DFT results

- dissociation of adsorbed NO into adsorbed N and O on Ni/Si-terminated NiSi(111): optB88-vdW//rev-vdW-DF2 (remark: the same calculation in rev-vdW-DF2 missed its lab check) E$_{a}$ from the adsorbed reactant 0.11 eV
- surface reaction NO(ads) → N(ads) + O(ads) on Si-terminated TaSi$_{2}$(10-12): r²SCAN+rVV10//rev-vdW-DF2 (remark: not checked against measurements; the surface itself rearranges) energy change of the surface reaction, each species adsorbed on its own -3.50 eV
- AlRh (Pm-3m), Cl at the Al position: PBEsol + defect scattering theory (remark: not checked against measurements; may not be converged with the cell's size) dρ_0/dc (c → 0) 21.8 μΩ cm per at.%
- clean W(110) surface, reaction HfCp(NMe2)3 → C11H22HfN3* + H* (by C-H scission; HfCp(NMe2)3 = (cyclopentadienyl)tris(dimethylamido)hafnium) at a full inhibitor layer of benzenethiol (bound by PhSH → C6H5* + S* + ½ H2; 2.0 per nm²), less one molecule per cell,, 1.48 nm² cell, gas at 10 Pa: transition-state theory on r²SCAN+rVV10 (remark: not checked against measurements; with estimated vibrations) Arrhenius E$_{a}$ of the reaction from the adsorbed state at 250 °C 0.76 eV, log10 of the frequency factor for reaction of the adsorbed molecule in s⁻¹ at 250 °C 13.1, log k (base 10, k in s⁻¹) for the surface reaction from the adsorbed state at 250 °C 5.8, log10(k_−1/s⁻¹) for the reverse step at 250 °C 3.9, log10 of the fraction of impinging molecules that react at 250 °C -0.4
- Li$_{2}$Pd (P6/mmm), r2SCAN structure: HSE06 + Boltzmann transport with a constant mean free path (remark: not checked against measurements; the lattice has imaginary phonons at 295 K in one or more functionals) orbital contribution to the transverse MR ratio (3-axis avg., B·λ = 100 T·nm) 0.34 %, orbital contribution to the transverse MR ratio (3-axis avg., B·λ = 1000 T·nm) 16 %, longitudinal Lorentz-force magnetoresistance Δρ/ρ$_{0}$ (three-axis mean, B × mean free path = 100 T nm) 0.14 %, longitudinal Lorentz-force magnetoresistance Δρ/ρ$_{0}$ (three-axis mean, B × mean free path = 1000 T nm) 6.6 %
- free-standing (110) slab of monoclinic (P21/c) Hf$_{0.5}$Zr$_{0.5}$O$_{2}$ with 4 cation layers, Hf and Zr in alternate planes, bare: r²SCAN+rVV10 (remark: the same calculation in HSE06 missed its lab check; the k-mesh can miss a band edge) ionisation energy from the bulk band edge (mean of both faces) 6.20 eV
- a shorted capacitor of wurtzite AlN (0001) between Rh(111) electrodes, 8 cation planes thick, fcc Rh strained to fit the film, abrupt single-domain model: TASK on r²SCAN+rVV10 geometries (remark: the same calculation in HSE06 missed its lab check) electron barrier Φ$_{e}$ at the interface with negative bound polarization charge 4.28 eV, Schottky barrier for electrons Φ$_{Bn}$ (P toward the contact) 4.18 eV, hole barrier height for polarization directed away from the interface 1.73 eV, φ$_{Bp}$ at the interface where P points from the film into the electrode 1.83 eV
- O_i defect in amorphous In-Ga oxide, cation ratio In:Ga = 1:2, at a site where it rests at charge 0 as a peroxide ion, with O bonded to Ga at 1.90 Å, Ga at 2.05 Å, and O bonded to Ga at 1.97 Å, Ga at 2.01 Å, Fermi level at the conduction band minimum, against ½O2: r²SCAN (remark: a learned potential made the glass; not checked against measurements, and a related check on crystals missed; a single hole may be bound too weakly; one site in one model) energy required to form the defect in charge state -1 0.20 eV
- vacant O site near the junction of HfO$_{2}$ with the (001) surface of Si, 5.3 Å into the amorphous HfO2 from interface 1, the upper (001) face of Si against HfO2, at a site bonded to 3 Hf: HISS (remark: one site in one model; one charge is only metastable; the glass itself may hold the carrier; the defect moves or rebonds away from this site; not converged with the cell's size; a lower structure may be missing; the same calculation in HSE06 missed its lab check) energy of the +2/0 charge transition level above the valence-band maximum of silicon 2.32 eV
- a-In–Ga–Zn–O with cation ratio In:Ga:Zn = 4:2:3, O atom (bonded to 2 In and 1 Zn; 3.24 Å from the defect) at interstitial H (charge -1; as H on metal; nearest metals Zn at 1.6 Å, Zn at 2.0 Å, Ga at 2.5 Å, In at 3.2 Å and In at 3.2 Å): LAK on r²SCAN geometries (remark: such values missed their lab check; a learned potential made the glass; usually not the lowest form at this charge) C_Q (e²qQ/h) of ¹⁷O 5.26 MHz
- Sc-doped polar orthorhombic Hf$_{0.5}$Zr$_{0.5}$O$_{2}$ (Pca2₁) with Sc on 6.25% of cation sites and charge-compensating vacancies on 1.56% of O sites, stress-free, one quasi-random Hf15Zr15Sc2O63 cell: r²SCAN mean static relative permittivity at constant strain 23.4, static dielectric constant along the long a axis at fixed strain 20.3, κ along b (static, fixed strain) 24.8, static relative permittivity ε$_{r}$ along the polar c-axis at constant strain 25.1
- IrSi (Pnma), randomly placed Si vacancies, 6.0 per 100 lattice sites, or 12% of the Si sites: PBEsol (remark: part may come from the host's own distortion; a cell changed shape, which a film might not allow) root mean square deviation (RMSD) of atomic positions from the lattice sites 0.13 angstrom, largest principal strain against the perfect crystal at equal volume (in any cell, uncertain by up to 2 points) 8.2 %